Relaxed structures from a DFT study of Zn on Hf's site near the interface of amorphous HfO2 on amorphous In3GaZn2O8

They can include metastable forms and reference structures, such as a clean host or a free molecule. Learned potentials proposed many of the starting structures, and made any amorphous part.

A periodic cell (Ga10Hf39In30O160Zn21, net moment 2 μB), relaxed in r2SCAN:
260
Lattice="11 0 0 0 11 0 0 0 26.6804" pbc="T T T"
O 7.778 0.884 0.026
In 1.695 9.23 0.146
O 4.305 5.579 0.27
O 4.968 10.966 0.465
O 3.441 8.209 0.638
Ga 0.885 4.101 0.71
In 9.509 1.927 0.866
O 10.514 5.392 0.873
Zn 5.047 1.854 0.992
O 0.442 7.745 1.033
O 6.967 5.385 1.528
O 8.885 7.359 1.54
Zn 6.922 7.491 1.486
O 7.369 9.597 1.453
In 9.586 9.437 1.726
O 0.682 10.184 1.817
In 1.825 0.951 1.926
O 0.57 2.635 1.889
In 4.788 9.494 1.917
O 1.945 5.047 1.983
In 3.664 6.465 2.032
Zn 7.18 0.405 2.166
O 3.551 2.158 2.323
In 8.9 5.288 2.314
O 9.202 0.443 2.421
O 6.385 2.286 2.443
Ga 0.739 6.463 2.363
Zn 5.915 4.121 2.478
O 9.114 3.215 2.737
O 5.327 7.62 2.752
O 3.083 10.433 2.892
O 2.129 7.351 3.235
Zn 3.019 3.78 3.254
O 4.581 5.016 3.475
O 5.763 10.722 3.481
O 10.524 5.939 3.639
In 1.516 9.245 3.654
Zn 4.224 0.877 3.756
O 10.255 9.107 3.841
Zn 7.718 2.411 3.911
In 10.998 3.379 3.935
O 0.696 1.258 4.215
O 7.924 5.635 4.239
In 9.939 0.139 4.461
In 5.771 6.577 4.642
In 9.247 7.393 4.643
O 1.868 3.901 4.777
O 7.282 8.108 4.812
O 8.001 0.687 4.912
In 6.63 9.955 5.259
O 3.505 1.35 5.437
O 9.831 3.646 5.622
O 7.083 3.095 5.651
O 3.847 6.902 5.66
O 1.856 9.305 5.72
Ga 8.128 4.646 5.832
In 1.55 1.162 6.188
In 2.644 5.235 6.181
O 4.747 9.714 6.285
O 6.347 5.516 6.353
O 10.665 0.054 6.488
O 9.927 7.934 6.531
Ga 3.36 8.469 6.484
Ga 4.277 0.424 6.841
Zn 5.541 3.598 6.846
In 7.664 1.414 6.929
Zn 0.334 9.189 6.947
O 7.458 10.339 7.167
O 5.594 1.567 7.382
O 8.86 5.301 7.438
O 3.862 4.222 7.486
O 1.068 5.507 7.464
In 10.618 3.965 7.643
O 2.777 0.314 7.881
O 0.892 2.24 7.918
Ga 9.209 7.037 7.927
O 9.11 2.307 8.072
Zn 6.428 6.06 8.163
O 2.887 8.093 8.236
In 10.369 0.582 8.553
O 6.388 4.074 8.791
O 7.604 7.541 8.751
O 0.554 9.765 8.839
Zn 1.547 6.709 8.948
In 7.081 9.656 9.068
Zn 2.203 1.921 9.334
O 10.494 7.007 9.265
Zn 5.452 1.274 9.376
In 4.372 4.464 9.53
In 2.709 9.789 9.501
O 5.022 10.346 9.617
O 7.323 1.158 9.688
In 8.062 3.327 9.747
O 9.117 10.012 9.706
O 10.098 4.209 9.785
O 5.335 6.433 9.822
O 4.053 2.441 9.881
O 2.718 5.636 10.248
Ga 10.584 8.786 10.235
O 10.481 1.182 10.534
O 2.389 0.439 10.74
O 1.429 8.038 10.691
Ga 9.873 5.879 10.754
In 7.066 7.044 11.015
In 3.822 7.197 11.116
In 8.561 0.505 11.231
O 1.723 2.924 11.221
O 8.078 5.236 11.17
O 6.765 9.106 11.178
O 9.24 7.634 11.298
In 10.659 3.025 11.597
Ga 5.247 10.109 11.592
O 3.635 9.151 11.657
Zn 0.811 0.365 11.802
O 8.542 2.638 11.755
In 3.669 1.9 11.916
O 4.151 4.05 12.141
In 2.121 4.764 12.124
O 10.961 5.217 12.148
O 10.868 9.678 12.091
O 5.563 0.889 12.239
O 5.444 6.775 12.546
In 1.41 8.33 12.786
Zn 8.149 4.175 12.901
In 9.183 8.681 13.098
O 8.283 10.675 13.106
O 10.927 1.527 13.208
O 2.642 6.581 13.218
Ga 5.061 5.115 13.305
O 2.81 0.947 13.603
O 5.378 9.867 13.694
O 10.775 7.454 13.835
O 6.556 4.257 13.877
O 1.329 3.883 13.968
O 7.768 7.57 14.059
Zn 5.929 8.019 14.061
Hf 6.466 0.485 14.239
O 9.465 4.262 14.316
Hf 10.999 5.522 14.367
Zn 3.553 10.267 14.394
Zn 9.839 0.505 14.455
Hf 1.403 1.982 14.632
O 2.252 8.787 14.699
O 4.387 5.329 15.029
O 5.341 2.013 15.099
O 0.542 0.065 15.437
O 8.216 0.616 15.38
Hf 3.168 6.948 15.366
Zn 8.204 6.734 15.714
O 4.849 8.083 15.682
Hf 6.027 3.958 15.849
O 1.479 5.841 15.844
O 2.662 2.425 16.186
Zn 9.399 3.679 16.197
O 9.945 6.026 16.174
O 5.963 10.856 16.186
O 0.05 2.345 16.252
O 3.261 10.702 16.322
O 7.654 2.906 16.469
O 6.811 5.644 16.593
Hf 1.46 9.673 16.703
Hf 4.356 1.345 16.822
O 7.566 8.154 16.978
Hf 7.784 0.959 17.321
O 2.46 7.819 17.257
O 10.787 8.317 17.315
Hf 5.773 9.09 17.27
O 4.893 3.517 17.425
Hf 0.455 6.365 17.544
O 10.739 4.139 17.662
Hf 1.525 3.044 17.781
O 9.504 10.737 17.871
O 5.906 1.366 18.304
Hf 9.027 8.811 18.287
O 5.097 7.476 18.352
O 8.065 4.533 18.517
Hf 6.681 6.139 18.547
O 7.208 10.126 18.54
O 1.783 10.283 18.531
O 3.215 1.988 18.621
O 8.872 1.944 18.702
O 1.896 4.959 18.673
O 4.653 9.981 18.841
O 0.611 1.907 19.153
Hf 3.388 8.377 19.272
O 10.459 5.973 19.427
O 8.1 7.247 19.443
Hf 5.047 3.065 19.452
Hf 9.745 3.62 19.451
Hf 9.809 0.423 19.84
O 5.545 5.092 19.796
O 1.515 7.644 19.852
Hf 2.4 0.654 20.019
O 10.012 9.196 20.019
Hf 6.139 0.094 20.129
O 6.64 2.359 20.548
Hf 1.27 5.651 20.525
O 8.439 4.623 20.646
O 4.419 1.139 20.67
O 2.811 9.763 20.843
O 4.11 7.455 20.922
O 8.095 10.927 20.925
O 0.492 0.11 20.999
O 3.962 3.706 21.045
O 0.232 4.009 20.989
O 9.553 2.135 21.089
Hf 9.163 6.45 21.123
Hf 0.684 9.018 21.282
O 2.171 1.927 21.661
O 5.91 9.79 21.728
Hf 4.504 5.558 21.832
O 0.01 6.937 21.891
Hf 7.487 3.391 22.05
O 7.898 7.668 22.06
Hf 0.284 2.197 22.152
O 2.373 5.792 22.197
O 6.394 5.101 22.411
Hf 4.041 9.069 22.549
Hf 4.025 2.203 22.587
Hf 7.907 9.64 22.579
O 10.03 9.427 22.749
O 1.968 8.528 22.848
O 8.829 5.362 23.01
O 3.932 0.068 23.09
O 6.071 2.325 23.197
O 5.007 7.304 23.342
O 4.042 4.168 23.448
O 8.608 2.745 23.622
O 0.496 0.718 23.702
Hf 1.376 6.803 23.712
O 0.338 3.321 23.793
Hf 7.171 6.583 23.759
O 8.428 10.954 24.216
O 7.291 8.609 24.287
O 3.178 1.973 24.524
Hf 10.32 10.281 24.615
Hf 9.603 4.29 24.679
O 3.806 9.139 24.765
O 6.018 0.15 24.877
Hf 7.189 1.877 24.933
O 10.938 5.928 24.87
O 2.826 6.224 24.912
O 5.786 5.665 25.027
Hf 4.025 0.116 25.147
O 0.497 8.517 25.161
Hf 1.103 1.914 25.265
Hf 3.939 4.181 25.42
O 8.428 6.132 25.45
Hf 4.484 7.288 25.539
O 5.434 2.859 26.026
O 8.141 3.466 25.971
Hf 7.193 9.853 26.017
O 10.711 0.615 26.156
O 10.655 3.16 26.179
O 2.206 3.51 26.247
O 9.231 9.158 26.186
Hf 10.055 7.151 26.298
O 2.292 0.311 26.395
Zn 6.881 4.871 26.385
O 6.025 8.2 26.528

A periodic cell (Ga10Hf39In30O160Zn21, charge -2), relaxed in r2SCAN:
260
Lattice="11 0 0 0 11 0 0 0 26.6804" pbc="T T T"
O 7.767 0.912 0.04
In 1.702 9.254 0.138
O 4.323 5.6 0.282
O 4.963 -0.001 0.474
Ga 0.9 4.127 0.715
O 3.44 8.233 0.651
In 9.505 1.962 0.853
O 10.538 5.43 0.915
Zn 5.06 1.885 0.989
O 0.445 7.785 1.055
O 6.979 5.405 1.534
Zn 6.93 7.509 1.488
O 7.362 9.623 1.468
O 8.891 7.392 1.585
In 9.588 9.472 1.73
O 0.684 10.221 1.813
In 1.846 0.976 1.884
O 0.59 2.661 1.904
In 4.799 9.515 1.911
O 1.959 5.074 1.988
In 3.665 6.492 2.032
Zn 7.181 0.438 2.159
O 3.562 2.182 2.327
In 8.908 5.308 2.326
O 9.203 0.476 2.425
Ga 0.737 6.482 2.37
O 6.391 2.316 2.45
Zn 5.917 4.148 2.475
O 9.12 3.234 2.74
O 5.33 7.641 2.759
O 3.086 10.456 2.883
O 2.128 7.376 3.241
Zn 3.022 3.803 3.251
O 4.585 5.038 3.478
O 5.759 10.75 3.481
In 1.512 9.274 3.638
O 10.528 5.963 3.659
Zn 4.213 0.894 3.764
O 10.253 9.133 3.844
Zn 7.724 2.43 3.92
In 0.006 3.382 3.944
O 0.688 1.272 4.241
O 7.92 5.643 4.247
In 9.931 0.159 4.47
In 5.765 6.59 4.648
In 9.242 7.412 4.634
O 1.873 3.932 4.77
O 7.277 8.121 4.808
O 7.992 0.702 4.917
In 6.619 9.969 5.251
O 3.496 1.349 5.449
O 9.823 3.647 5.62
O 7.077 3.099 5.663
O 3.837 6.911 5.659
O 1.838 9.324 5.71
Ga 8.119 4.652 5.838
In 1.541 1.124 6.206
In 2.642 5.241 6.197
O 4.734 9.714 6.268
O 6.337 5.526 6.357
O 10.641 0.043 6.5
O 9.914 7.925 6.53
Ga 3.339 8.48 6.476
Ga 4.27 0.419 6.857
In 7.653 1.409 6.946
Zn 5.534 3.594 6.864
Zn 0.32 9.179 6.951
O 7.445 10.332 7.159
O 5.585 1.564 7.387
O 8.851 5.29 7.442
O 3.861 4.235 7.501
O 1.05 5.505 7.458
In 10.611 3.955 7.65
O 2.759 0.281 7.872
O 0.883 2.228 7.916
Ga 9.186 7.03 7.926
O 9.11 2.298 8.07
Zn 6.388 6.052 8.177
O 2.851 8.089 8.215
In 10.36 0.569 8.576
O 7.58 7.533 8.735
O 6.373 4.058 8.792
O 0.535 9.747 8.837
Zn 1.523 6.705 8.955
In 7.067 9.646 9.064
O 10.466 6.995 9.261
Zn 5.447 1.263 9.399
Zn 2.161 1.909 9.361
In 2.691 9.765 9.513
In 4.354 4.434 9.567
O 5.012 10.336 9.581
O 7.323 1.147 9.67
In 8.057 3.326 9.746
O 9.101 10 9.705
O 10.091 4.195 9.781
O 5.315 6.407 9.834
O 4.028 2.407 9.875
O 2.689 5.628 10.224
Ga 10.567 8.777 10.251
O 10.48 1.154 10.558
O 2.35 0.418 10.728
O 1.385 8.018 10.695
Ga 9.856 5.867 10.754
In 7.052 7.031 11.025
O 8.061 5.225 11.15
O 6.727 9.077 11.148
In 8.552 0.506 11.24
O 1.693 2.91 11.188
In 3.805 7.155 11.155
O 9.223 7.627 11.305
In 10.641 2.999 11.625
O 3.615 9.131 11.594
Ga 5.225 10.088 11.579
O 8.523 2.637 11.74
Zn 0.827 0.358 11.893
In 3.635 1.87 11.931
O 4.127 4.044 12.061
In 2.083 4.748 12.1
O 10.924 5.193 12.144
O 10.858 9.662 12.108
O 5.526 0.855 12.211
O 5.453 6.747 12.55
In 1.384 8.29 12.803
Zn 8.138 4.172 12.905
O 2.667 6.565 13.145
In 9.181 8.682 13.117
O 8.201 10.638 13.061
O 10.849 1.505 13.241
Ga 5.024 5.077 13.274
O 2.697 0.89 13.545
O 5.331 9.826 13.678
O 6.488 4.146 13.786
O 10.759 7.409 13.839
O 1.303 3.868 13.906
O 7.765 7.568 14.06
Zn 5.921 7.988 14.073
Hf 6.459 0.406 14.253
O 9.363 4.335 14.361
Hf 10.972 5.472 14.393
Zn 3.494 10.279 14.368
Zn 9.884 0.442 14.58
Hf 1.308 1.992 14.7
O 2.287 8.708 14.689
O 5.288 1.926 15.043
O 4.334 5.262 14.976
O 8.222 0.378 15.401
Hf 3.185 6.905 15.383
O 0.565 10.908 15.402
Zn 8.222 6.665 15.682
O 4.873 8.023 15.696
Hf 6.043 3.885 15.785
O 1.487 5.806 15.838
O 2.671 2.381 16.164
O 0.085 2.536 16.181
O 9.967 5.993 16.206
O 5.949 10.8 16.194
O 7.629 2.764 16.328
O 3.26 10.661 16.304
Zn 9.327 3.813 16.388
O 6.73 5.626 16.442
Hf 1.467 9.627 16.68
Hf 4.35 1.3 16.801
O 7.614 8.052 17.014
Hf 7.794 0.91 17.305
O 2.488 7.756 17.268
O 10.813 8.288 17.333
Hf 5.821 9.003 17.291
O 4.924 3.458 17.376
Hf 0.504 6.328 17.579
Hf 1.46 3.022 17.733
O 10.821 4.247 17.843
O 9.528 10.714 17.882
O 5.919 1.329 18.297
O 8.259 4.609 18.261
Hf 9.065 8.774 18.314
O 5.136 7.428 18.362
Hf 6.841 6.018 18.461
O 7.235 10.083 18.527
O 1.833 10.228 18.531
O 3.223 1.983 18.601
O 8.869 1.95 18.666
O 1.975 5.013 18.71
O 4.689 9.945 18.846
O 0.635 1.799 19.096
Hf 3.435 8.342 19.259
Hf 5.05 3.042 19.405
Hf 9.633 3.7 19.412
O 10.495 6.103 19.515
O 8.116 7.237 19.468
O 5.663 5.014 19.726
Hf 9.853 0.446 19.809
O 1.571 7.658 19.898
Hf 2.405 0.64 19.978
O 10.047 9.192 20.041
Hf 6.152 0.078 20.104
O 6.654 2.34 20.524
Hf 1.286 5.645 20.524
O 4.433 1.138 20.658
O 8.499 4.657 20.785
O 4.158 7.449 20.943
O 2.846 9.761 20.853
O 8.105 10.916 20.899
O 0.518 0.112 21.006
O 4.005 3.725 21.03
O 0.258 3.999 20.964
O 9.555 2.121 21.074
Hf 9.182 6.498 21.148
Hf 0.731 9.022 21.274
O 2.182 1.941 21.635
O 5.915 9.816 21.745
Hf 4.526 5.558 21.824
Hf 7.458 3.395 22.01
O 0.04 6.975 21.959
Hf 0.288 2.231 22.107
O 7.875 7.716 22.068
O 2.399 5.803 22.21
O 6.411 5.128 22.427
Hf 4.058 9.087 22.544
Hf 4.02 2.207 22.561
Hf 7.916 9.676 22.569
O 10.021 9.463 22.771
O 1.995 8.549 22.877
O 3.936 0.087 23.096
O 8.862 5.515 23.121
O 6.06 2.319 23.199
O 4.057 4.18 23.442
O 5.022 7.348 23.378
O 8.589 2.817 23.599
O 0.502 0.746 23.703
Hf 1.386 6.82 23.698
O 0.318 3.345 23.782
Hf 7.191 6.63 23.78
O 8.429 0.022 24.227
O 7.329 8.651 24.314
O 3.168 1.998 24.514
Hf 10.323 10.321 24.608
Hf 9.605 4.337 24.672
O 3.802 9.172 24.795
O 6.019 0.169 24.887
Hf 7.202 1.893 24.908
O 10.966 5.957 24.916
O 2.845 6.232 24.92
O 5.798 5.686 25.036
Hf 4.026 0.149 25.143
Hf 1.098 1.96 25.245
O 0.494 8.559 25.174
Hf 3.95 4.21 25.411
O 8.427 6.172 25.538
Hf 4.487 7.311 25.535
O 5.439 2.882 26.024
O 8.157 3.474 25.97
Hf 7.196 9.881 26.027
O 10.708 0.672 26.157
O 10.672 3.214 26.192
O 9.239 9.2 26.21
O 2.224 3.532 26.255
Hf 10.065 7.183 26.313
O 2.292 0.343 26.398
Zn 6.899 4.888 26.386
O 6.025 8.229 26.542

A periodic cell (Ga10Hf39In30O160Zn21, charge +2), relaxed in HSE06:
260
Lattice="11 0 0 0 11 0 0 0 26.6804" pbc="T T T"
In 1.742 9.196 0.25
O 4.373 5.742 0.294
O 5.082 10.986 0.499
Ga 0.833 4.04 0.727
O 3.511 8.254 0.688
In 9.648 1.783 0.923
O 10.502 5.346 0.878
Zn 5.082 1.841 1.099
O 0.443 7.72 1.074
O 7.053 5.265 1.381
Zn 6.907 7.346 1.4
O 7.442 9.665 1.449
O 8.865 7.323 1.509
In 9.612 9.368 1.765
In 1.905 0.899 1.902
O 0.605 2.545 1.878
O 1.947 5.037 1.932
In 4.862 9.495 1.946
O 0.698 10.163 1.868
In 3.668 6.501 2.066
Zn 7.215 0.377 2.342
In 8.907 5.239 2.329
O 3.567 2.101 2.426
Zn 5.937 4.115 2.409
Ga 0.746 6.426 2.389
O 9.237 0.386 2.457
O 6.46 2.263 2.49
O 5.389 7.597 2.736
O 9.183 3.182 2.759
O 3.106 10.372 2.901
Zn 3.028 3.786 3.214
O 2.128 7.33 3.253
O 4.604 5.019 3.424
O 10.483 5.968 3.627
O 5.741 10.674 3.561
In 1.521 9.221 3.677
Zn 4.167 0.804 3.869
O 10.239 9.076 3.873
Zn 7.757 2.445 3.96
In 0 3.298 3.985
O 7.883 5.615 4.222
O 0.652 1.24 4.3
In 9.908 0.107 4.491
In 9.197 7.372 4.637
O 1.851 3.954 4.703
In 5.734 6.575 4.652
O 7.971 0.667 4.919
O 7.244 8.087 4.881
In 6.587 9.922 5.341
O 3.433 1.237 5.55
O 9.772 3.638 5.614
O 7.037 3.094 5.68
O 3.788 6.913 5.704
O 1.809 9.323 5.739
Ga 8.068 4.644 5.834
In 2.595 5.22 6.143
In 1.489 1.008 6.257
O 6.303 5.52 6.349
O 4.715 9.671 6.409
O 10.563 0.023 6.513
O 9.87 7.83 6.54
Ga 3.288 8.467 6.557
In 7.61 1.427 6.921
Zn 5.483 3.605 6.903
Zn 0.216 9.157 6.885
Ga 4.234 0.375 6.985
O 7.432 10.363 7.207
O 5.546 1.582 7.394
O 0.973 5.412 7.382
O 3.807 4.308 7.514
O 8.785 5.226 7.472
In 10.534 3.891 7.628
O 0.793 2.171 7.933
Ga 9.151 6.946 7.934
O 2.699 0.251 7.98
O 9.051 2.286 8.093
Zn 6.321 6.061 8.166
O 2.683 8.113 8.288
In 10.263 0.582 8.594
O 6.284 4.119 8.847
Zn 1.453 6.622 8.789
O 7.564 7.507 8.769
O 0.356 9.733 8.763
In 6.991 9.615 9.06
Zn 2.103 1.917 9.346
O 10.453 6.969 9.297
Zn 5.418 1.396 9.403
In 4.238 4.517 9.566
In 2.425 9.792 9.595
O 5.09 10.463 9.557
O 7.271 1.363 9.761
In 7.985 3.407 9.765
O 10.006 4.234 9.816
O 5.205 6.448 9.828
O 8.964 10.05 9.782
O 3.935 2.486 9.863
Ga 10.345 8.757 10.101
O 2.534 5.811 10.263
O 10.379 1.082 10.644
O 2.194 0.484 10.805
Ga 9.784 5.886 10.838
In 6.94 7.034 10.993
O 0.966 8.622 11.024
O 1.622 3.03 11.155
O 7.991 5.302 11.223
In 3.752 7.225 11.195
O 6.611 9.042 11.161
In 8.401 0.618 11.279
O 9.204 7.697 11.331
O 3.563 9.197 11.424
Ga 5.153 10.171 11.486
In 10.591 2.994 11.556
O 8.489 2.744 11.823
In 3.5 1.956 11.882
Zn 0.666 0.275 11.968
O 4.009 4.136 12.05
In 1.984 4.85 12.095
O 5.374 0.936 12.213
O 10.818 5.18 12.255
O 5.34 6.74 12.56
Zn 7.982 4.231 12.967
In 1.039 8.307 13.044
O 7.939 10.681 13.027
In 8.987 8.719 13.128
O 10.656 9.989 13.115
O 2.52 6.715 13.156
O 10.786 1.756 13.331
Ga 4.914 5.094 13.301
O 2.6 1.044 13.572
O 5.172 9.916 13.64
O 1.373 3.978 13.948
O 6.321 4.107 13.884
Zn 5.778 8.098 13.948
O 10.499 7.283 14.017
O 7.595 7.648 14.055
Hf 6.355 0.504 14.18
Zn 3.373 10.359 14.292
Zn 9.833 0.373 14.407
Hf 10.931 5.369 14.465
O 9.013 4.799 14.57
Hf 1.298 2.059 14.691
O 2.121 8.845 14.763
O 4.165 5.309 15.004
O 5.149 1.932 15.134
O 8.182 0.813 15.287
Hf 3.07 7.035 15.366
Zn 8.139 6.537 15.489
O 0.497 0.318 15.601
O 4.822 8.025 15.649
Hf 5.687 3.927 15.853
O 1.308 6.098 15.855
O 10.873 3.575 16.053
O 6.02 10.775 16.133
O 2.549 2.302 16.241
Zn 8.877 3.672 16.25
O 3.203 10.662 16.255
O 6.696 5.551 16.429
O 7.225 2.851 16.626
Hf 1.359 9.867 16.664
Hf 4.387 1.116 16.873
O 9.721 6.109 17
O 7.633 7.988 16.97
Hf 5.827 8.964 17.144
Hf 7.821 0.951 17.275
O 0.414 4.022 17.307
O 2.591 7.817 17.331
O 10.908 8.421 17.296
O 4.489 3.469 17.444
O 9.505 10.711 17.614
O 9.008 5.054 17.708
Hf 0.784 6.606 17.78
Hf 2.333 3.29 17.926
O 9.31 2.124 18.186
Hf 9.067 8.809 18.248
O 5.97 1.226 18.322
Hf 7.007 6.152 18.325
O 5.378 7.413 18.441
O 4.542 9.904 18.481
O 7.271 10.017 18.493
O 1.357 10.713 18.479
O 3.454 1.751 18.689
O 2.167 5.151 18.719
O 0.982 2.199 19.079
Hf 10.539 0.577 19.187
O 6.167 4.719 19.241
Hf 10.225 3.654 19.316
O 10.765 5.798 19.45
O 8.409 7.199 19.436
Hf 3.641 8.161 19.383
Hf 5.343 2.941 19.47
O 1.506 7.682 19.676
O 10.078 9.489 19.904
Hf 5.957 10.68 20.021
Hf 2.543 0.658 20.137
O 8.714 4.456 20.421
O 6.916 2.359 20.488
O 9.897 1.975 20.622
O 3.651 6.548 20.621
O 4.574 1.009 20.75
Hf 1.573 5.745 20.661
O 2.725 9.677 20.707
O 5.087 9.023 20.874
O 0.653 0.184 20.985
O 0.494 3.983 21.02
Hf 9.341 6.261 21.05
O 4.343 3.67 21.094
Hf 0.701 9.063 21.171
O 7.373 10.576 21.371
O 2.333 1.926 21.727
O 0.137 6.944 21.807
Hf 7.628 3.459 21.929
Hf 0.329 2.124 22.082
O 8.129 7.531 22.059
Hf 4.447 5.466 22.209
O 6.468 5.156 22.313
O 2.308 5.6 22.531
Hf 4.213 2.126 22.648
Hf 3.934 9.106 22.588
Hf 8.252 9.448 22.643
O 1.995 8.524 22.778
O 10.275 9.363 22.755
O 8.91 5.204 22.902
O 4.205 0.011 23.103
O 6.279 2.344 23.17
O 9.004 2.538 23.209
O 4.837 7.329 23.22
O 4.105 4.026 23.609
O 0.628 0.652 23.696
Hf 7.317 6.513 23.74
O 0.489 3.234 23.799
Hf 1.404 6.842 23.819
O 7.313 8.567 24.226
O 8.656 10.842 24.206
Hf 9.76 4.193 24.521
Hf 7.594 1.645 24.595
O 3.267 1.817 24.561
Hf 10.552 10.216 24.67
O 3.805 9.16 24.808
O 6.17 0.164 24.892
O 10.989 5.875 24.87
O 5.818 5.779 24.965
O 2.858 6.282 25.023
Hf 4.161 0.085 25.248
Hf 1.204 1.874 25.237
O 0.626 8.473 25.211
O 8.52 6.137 25.346
O 8.045 3.471 25.371
Hf 3.864 4.299 25.583
Hf 4.554 7.358 25.566
Hf 7.327 9.873 26.054
O 10.883 0.535 26.165
O 10.602 3.083 26.166
O 9.325 9.109 26.183
O 2.174 3.487 26.261
Zn 6.777 4.607 26.269
Hf 10.061 7.074 26.333
O 5.274 3.168 26.41
O 2.408 0.248 26.478
O 6.09 8.274 26.534
O 7.998 0.936 26.554
